Relaxed structures from a DFT study of N(CH3)2 adsorbed on Mo/Si-terminated tetragonal MoSi2(110)

They can include metastable forms and reference structures, such as a clean host or a free molecule. Learned potentials proposed many of the starting structures, and made any amorphous part.

A slab (C2H6Mo28NSi56), relaxed in rev-vdW-DF2 with the first 42 atoms held:
93
Lattice="12.0174 0 0 -6.0044 10.4182 0 0 0 25" pbc="T T F"
Si 10.746 0.245 6
Mo 8.155 0.744 6
Si 5.564 1.243 6
Si 3.021 1.733 6
Mo 0.43 2.232 6
Si 9.857 2.732 6
Si 7.314 3.222 6
Mo 4.723 3.721 6
Si 2.132 4.22 6
Si -0.411 4.71 6
Mo -3.002 5.209 6
Si 6.424 5.708 6
Si 3.881 6.198 6
Mo 1.29 6.697 6
Si -1.301 7.197 6
Si -3.844 7.686 6
Mo 5.583 8.186 6
Si 2.992 8.685 6
Si 0.449 9.175 6
Mo -2.142 9.674 6
Si -4.733 10.173 6
Mo 0 0 8.274
Si 9.426 0.499 8.274
Si 6.884 0.989 8.274
Mo 4.293 1.488 8.274
Si 1.702 1.988 8.274
Si -0.841 2.477 8.274
Mo 8.585 2.977 8.274
Si 5.994 3.476 8.274
Si 3.451 3.966 8.274
Mo 0.86 4.465 8.274
Si -1.731 4.964 8.274
Si 7.744 5.454 8.274
Mo 5.153 5.953 8.274
Si 2.562 6.452 8.274
Si 0.019 6.942 8.274
Mo -2.572 7.441 8.274
Si 6.854 7.941 8.274
Si 4.312 8.431 8.274
Mo 1.721 8.93 8.274
Si -0.871 9.429 8.274
Si -3.413 9.919 8.274
Mo 8.165 0.749 10.516
Mo 0.431 2.238 10.52
Mo 4.72 3.719 10.513
Mo -3.003 5.212 10.521
Mo 1.288 6.699 10.524
Mo 5.577 8.185 10.505
Si 0.461 9.174 10.535
Mo -2.14 9.669 10.513
Si 10.755 0.249 10.564
Si 5.565 1.249 10.562
Si 3.02 1.718 10.579
Si 9.861 2.735 10.568
Si 7.312 3.221 10.569
Si 2.131 4.217 10.574
Si -0.411 4.712 10.569
Si 6.424 5.705 10.565
Si 3.876 6.195 10.566
Si -1.304 7.196 10.6
Si -3.82 7.688 10.581
Si 3.002 8.687 10.569
Si -4.722 10.172 10.583
Mo 4.296 1.472 12.722
Mo 8.593 2.987 12.716
Mo 0.854 4.469 12.727
Mo 5.145 5.948 12.711
Si 6.822 7.945 12.717
Mo 1.729 8.948 12.704
Si -0.832 9.478 12.697
Mo -5.99 10.411 12.718
Si 9.421 0.502 12.829
Si 6.924 0.996 12.826
Si 1.687 1.984 12.84
Si -0.821 2.471 12.823
Si 5.966 3.476 12.821
Si 3.477 3.96 12.82
Si -1.754 5.004 12.813
Si 7.75 5.452 12.828
Si 2.522 6.472 12.837
Mo -2.597 7.446 12.815
Si 4.34 8.415 12.839
Si 0.052 6.957 12.86
Si -3.408 9.989 13.215
N -3.02 8.845 14.69
H 6.96 8.259 15.026
H -1.048 9.604 15.054
C -4.116 8.397 15.576
C -1.894 9.159 15.596
H -3.849 7.436 16.047
H -1.543 8.236 16.086
H -4.298 9.147 16.367
H -2.213 9.879 16.371

A slab (C2H6Mo28NSi56), relaxed in rev-vdW-DF2 with the first 42 atoms held:
93
Lattice="12.0174 0 0 -6.0044 10.4182 0 0 0 25" pbc="T T F"
Si 10.746 0.245 6
Mo 8.155 0.744 6
Si 5.564 1.243 6
Si 3.021 1.733 6
Mo 0.43 2.232 6
Si 9.857 2.732 6
Si 7.314 3.222 6
Mo 4.723 3.721 6
Si 2.132 4.22 6
Si -0.411 4.71 6
Mo -3.002 5.209 6
Si 6.424 5.708 6
Si 3.881 6.198 6
Mo 1.29 6.697 6
Si -1.301 7.197 6
Si -3.844 7.686 6
Mo 5.583 8.186 6
Si 2.992 8.685 6
Si 0.449 9.175 6
Mo -2.142 9.674 6
Si -4.733 10.173 6
Mo 0 0 8.274
Si 9.426 0.499 8.274
Si 6.884 0.989 8.274
Mo 4.293 1.488 8.274
Si 1.702 1.988 8.274
Si -0.841 2.477 8.274
Mo 8.585 2.977 8.274
Si 5.994 3.476 8.274
Si 3.451 3.966 8.274
Mo 0.86 4.465 8.274
Si -1.731 4.964 8.274
Si 7.744 5.454 8.274
Mo 5.153 5.953 8.274
Si 2.562 6.452 8.274
Si 0.019 6.942 8.274
Mo -2.572 7.441 8.274
Si 6.854 7.941 8.274
Si 4.312 8.431 8.274
Mo 1.721 8.93 8.274
Si -0.871 9.429 8.274
Si -3.413 9.919 8.274
Mo 8.151 0.749 10.518
Mo 0.429 2.236 10.514
Mo 4.732 3.727 10.518
Si 2.121 4.238 10.547
Mo 9.013 5.209 10.514
Mo 1.273 6.701 10.512
Mo 5.588 8.176 10.518
Si 2.974 8.674 10.548
Mo -2.15 9.671 10.515
Si 10.741 0.252 10.56
Si 5.564 1.24 10.566
Si 3.016 1.728 10.561
Si 9.854 2.739 10.57
Si 7.307 3.225 10.578
Si -0.413 4.713 10.576
Si 6.425 5.708 10.558
Si 3.869 6.201 10.645
Si -1.301 7.194 10.573
Si -3.849 7.685 10.578
Si 0.445 9.175 10.572
Si -4.735 10.172 10.56
Mo 12.01 0.01 12.703
Mo 4.286 1.477 12.708
Mo 8.575 2.995 12.723
Si 3.444 3.947 12.709
Mo 0.879 4.465 12.72
Mo -2.584 7.433 12.726
Si 4.307 8.46 12.711
Mo 1.732 8.927 12.717
Si 9.41 0.522 12.82
Si 6.901 0.983 12.832
Si 1.688 1.974 12.816
Si -0.816 2.499 12.82
Si -1.759 4.97 12.825
Si 7.72 5.467 12.792
Mo 5.119 5.963 12.821
Si -0.893 9.418 12.811
Si -3.407 9.906 12.817
Si 5.948 3.457 12.863
Si 0.082 6.932 12.854
Si 6.815 7.968 12.867
Si 2.518 6.463 13.263
N 3.696 6.238 14.739
H 3.174 4.188 15.064
H 3.973 8.335 15.065
C 3.497 5.076 15.627
C 3.94 7.391 15.627
H 4.439 4.824 16.139
H 4.908 7.275 16.142
H 2.723 5.298 16.384
H 3.137 7.472 16.383

A slab (C2H6Mo28NSi56), relaxed in rev-vdW-DF2 with the first 42 atoms held:
93
Lattice="12.0174 0 0 -6.0044 10.4182 0 0 0 25" pbc="T T F"
Si 10.746 0.245 6
Mo 8.155 0.744 6
Si 5.564 1.243 6
Si 3.021 1.733 6
Mo 0.43 2.232 6
Si 9.857 2.732 6
Si 7.314 3.222 6
Mo 4.723 3.721 6
Si 2.132 4.22 6
Si -0.411 4.71 6
Mo -3.002 5.209 6
Si 6.424 5.708 6
Si 3.881 6.198 6
Mo 1.29 6.697 6
Si -1.301 7.197 6
Si -3.844 7.686 6
Mo 5.583 8.186 6
Si 2.992 8.685 6
Si 0.449 9.175 6
Mo -2.142 9.674 6
Si -4.733 10.173 6
Mo 0 0 8.274
Si 9.426 0.499 8.274
Si 6.884 0.989 8.274
Mo 4.293 1.488 8.274
Si 1.702 1.988 8.274
Si -0.841 2.477 8.274
Mo 8.585 2.977 8.274
Si 5.994 3.476 8.274
Si 3.451 3.966 8.274
Mo 0.86 4.465 8.274
Si -1.731 4.964 8.274
Si 7.744 5.454 8.274
Mo 5.153 5.953 8.274
Si 2.562 6.452 8.274
Si 0.019 6.942 8.274
Mo -2.572 7.441 8.274
Si 6.854 7.941 8.274
Si 4.312 8.431 8.274
Mo 1.721 8.93 8.274
Si -0.871 9.429 8.274
Si -3.413 9.919 8.274
Mo 8.155 0.744 10.515
Mo 0.43 2.232 10.51
Mo 4.723 3.72 10.513
Mo -2.997 5.228 10.534
Mo 1.29 6.699 10.521
Mo 5.584 8.184 10.521
Mo -2.147 9.657 10.531
Si 10.744 0.245 10.566
Si 5.565 1.246 10.565
Si 3.021 1.736 10.563
Si 9.857 2.729 10.565
Si 7.314 3.22 10.566
Si 2.135 4.219 10.565
Si -0.41 4.708 10.562
Si 6.422 5.705 10.561
Si 3.877 6.197 10.574
Si -1.311 7.2 10.588
Si -3.833 7.685 10.588
Si 2.996 8.685 10.575
Si 0.452 9.177 10.562
Si -4.734 10.175 10.562
Mo 0.002 0.002 12.712
Mo 4.286 1.471 12.712
Mo 8.593 2.994 12.715
Mo 0.86 4.459 12.71
Mo 5.154 5.939 12.715
Mo 1.718 8.942 12.716
Si 9.4 0.502 12.824
Si 6.918 0.997 12.832
Si 1.675 1.992 12.822
Si -0.812 2.471 12.823
Si 5.96 3.469 12.832
Si 3.478 3.961 12.822
Si -1.727 4.913 12.816
Si 7.726 5.407 12.807
Si 0.065 6.933 12.795
Si 6.808 7.944 12.796
Si -0.852 9.477 12.804
Si -3.415 9.969 12.814
Si 2.525 6.462 12.865
Mo -2.571 7.443 12.93
Si 4.348 8.416 12.866
N -2.579 7.385 14.948
H -0.487 7.201 15.259
H -4.588 7.995 15.264
C -1.441 7.018 15.775
C -3.771 7.467 15.776
H -1.477 5.94 16.039
H 7.877 6.452 16.036
H -1.436 7.596 16.717
H -3.559 7.999 16.721

A slab (C2H6Mo28NSi56), relaxed in rev-vdW-DF2 with the first 42 atoms held:
93
Lattice="12.0174 0 0 -6.0044 10.4182 0 0 0 25" pbc="T T F"
Si 10.746 0.245 6
Mo 8.155 0.744 6
Si 5.564 1.243 6
Si 3.021 1.733 6
Mo 0.43 2.232 6
Si 9.857 2.732 6
Si 7.314 3.222 6
Mo 4.723 3.721 6
Si 2.132 4.22 6
Si -0.411 4.71 6
Mo -3.002 5.209 6
Si 6.424 5.708 6
Si 3.881 6.198 6
Mo 1.29 6.697 6
Si -1.301 7.197 6
Si -3.844 7.686 6
Mo 5.583 8.186 6
Si 2.992 8.685 6
Si 0.449 9.175 6
Mo -2.142 9.674 6
Si -4.733 10.173 6
Mo 0 0 8.274
Si 9.426 0.499 8.274
Si 6.884 0.989 8.274
Mo 4.293 1.488 8.274
Si 1.702 1.988 8.274
Si -0.841 2.477 8.274
Mo 8.585 2.977 8.274
Si 5.994 3.476 8.274
Si 3.451 3.966 8.274
Mo 0.86 4.465 8.274
Si -1.731 4.964 8.274
Si 7.744 5.454 8.274
Mo 5.153 5.953 8.274
Si 2.562 6.452 8.274
Si 0.019 6.942 8.274
Mo -2.572 7.441 8.274
Si 6.854 7.941 8.274
Si 4.312 8.431 8.274
Mo 1.721 8.93 8.274
Si -0.871 9.429 8.274
Si -3.413 9.919 8.274
Mo 8.155 0.744 10.515
Mo 0.43 2.232 10.51
Mo 4.723 3.72 10.513
Mo -2.997 5.228 10.534
Mo 1.29 6.699 10.521
Mo 5.583 8.184 10.521
Mo -2.147 9.657 10.531
Si 10.743 0.245 10.566
Si 5.565 1.245 10.565
Si 3.021 1.736 10.563
Si 9.856 2.729 10.565
Si 7.314 3.219 10.566
Si 2.135 4.219 10.565
Si -0.41 4.708 10.562
Si 6.421 5.705 10.561
Si 3.877 6.197 10.574
Si -1.311 7.199 10.588
Si -3.833 7.685 10.588
Si 2.996 8.685 10.576
Si 0.452 9.177 10.562
Si -4.734 10.174 10.562
Mo 0.001 0.002 12.712
Mo 4.286 1.471 12.712
Mo 8.593 2.994 12.715
Mo 0.861 4.459 12.71
Mo 5.154 5.939 12.715
Mo 1.717 8.941 12.717
Si 9.399 0.501 12.824
Si 6.917 0.997 12.832
Si 1.674 1.991 12.822
Si -0.812 2.471 12.823
Si 5.959 3.469 12.831
Si 3.478 3.961 12.822
Si -1.728 4.914 12.816
Si 7.725 5.407 12.806
Si 0.065 6.932 12.796
Si 6.807 7.945 12.795
Si -0.853 9.476 12.804
Si -3.415 9.97 12.814
Si 2.525 6.462 12.864
Mo -2.572 7.442 12.93
Si 4.348 8.417 12.866
N -2.589 7.386 14.948
H -0.501 7.154 15.261
H -4.593 8.019 15.257
C -1.459 7.005 15.779
C -3.781 7.487 15.774
H 7.857 6.478 16.044
H -1.523 5.932 16.063
H -1.439 7.598 16.712
H -3.564 8.026 16.715

A slab (C2H6Mo28NSi56), relaxed in rev-vdW-DF2 with the first 42 atoms held:
93
Lattice="12.0174 0 0 -6.0044 10.4182 0 0 0 25" pbc="T T F"
Si 10.746 0.245 6
Mo 8.155 0.744 6
Si 5.564 1.243 6
Si 3.021 1.733 6
Mo 0.43 2.232 6
Si 9.857 2.732 6
Si 7.314 3.222 6
Mo 4.723 3.721 6
Si 2.132 4.22 6
Si -0.411 4.71 6
Mo -3.002 5.209 6
Si 6.424 5.708 6
Si 3.881 6.198 6
Mo 1.29 6.697 6
Si -1.301 7.197 6
Si -3.844 7.686 6
Mo 5.583 8.186 6
Si 2.992 8.685 6
Si 0.449 9.175 6
Mo -2.142 9.674 6
Si -4.733 10.173 6
Mo 0 0 8.274
Si 9.426 0.499 8.274
Si 6.884 0.989 8.274
Mo 4.293 1.488 8.274
Si 1.702 1.988 8.274
Si -0.841 2.477 8.274
Mo 8.585 2.977 8.274
Si 5.994 3.476 8.274
Si 3.451 3.966 8.274
Mo 0.86 4.465 8.274
Si -1.731 4.964 8.274
Si 7.744 5.454 8.274
Mo 5.153 5.953 8.274
Si 2.562 6.452 8.274
Si 0.019 6.942 8.274
Mo -2.572 7.441 8.274
Si 6.854 7.941 8.274
Si 4.312 8.431 8.274
Mo 1.721 8.93 8.274
Si -0.871 9.429 8.274
Si -3.413 9.919 8.274
Mo 8.155 0.744 10.51
Mo 0.43 2.232 10.513
Mo 4.728 3.74 10.534
Mo -3.003 5.211 10.521
Mo 1.291 6.696 10.521
Mo 5.578 8.169 10.531
Mo -2.142 9.674 10.515
Si 10.746 0.247 10.563
Si 5.564 1.241 10.565
Si 3.022 1.731 10.566
Si 9.86 2.731 10.565
Si 7.315 3.219 10.562
Si 2.129 4.217 10.561
Si -0.416 4.708 10.575
Si 6.414 5.711 10.588
Si 3.892 6.197 10.588
Si -1.296 7.197 10.576
Si -3.841 7.689 10.562
Si 2.991 8.686 10.562
Si 0.447 9.175 10.566
Si -4.732 10.175 10.565
Mo 4.3 1.506 12.715
Mo 8.586 2.97 12.71
Mo 0.862 4.45 12.715
Mo -2.575 7.453 12.717
Mo 1.721 8.932 12.712
Mo 6.007 10.401 12.712
Si 9.399 0.502 12.822
Si 6.913 0.983 12.823
Si 1.667 1.98 12.831
Si -0.814 2.473 12.822
Si 5.997 3.425 12.816
Si 3.433 3.918 12.806
Si 7.79 5.444 12.797
Si 2.515 6.456 12.796
Si 6.872 7.988 12.804
Si 4.31 8.481 12.813
Si -0.898 9.431 12.824
Si -3.38 9.927 12.832
Si -1.768 4.973 12.865
Mo 5.153 5.954 12.93
Si 0.055 6.928 12.866
N 5.136 5.895 14.948
H 7.221 5.639 15.266
H 3.149 6.575 15.262
C 6.259 5.491 15.778
C 3.943 6.012 15.771
H 6.185 4.415 16.045
H 3.536 5.008 16.018
H 6.28 6.069 16.72
H 4.17 6.525 16.724
